Computed values

La3Au3SbAs2H3 (space group #146); PET-MAD-S 1.6 (machine-learned potential); energy of formation: -0.85 eV per atom